{"compound": "baddeleyite-type hafnium oxide", "system": "Ba_Hf–Sr_Hf, charge -2, on the O site with 3 Hf at 2.04 to 2.14 Å, atom: Ba with 8 O at 2.35 to 3.29 Å, part of the defect", "method": "HSE06 ΔSCF on r2SCAN geometries", "remark": "such values missed their lab check, which had only other elements", "Ba 3d binding energy minus that of barium substituting for hafnium in charge state -2 [eV]": 1.21}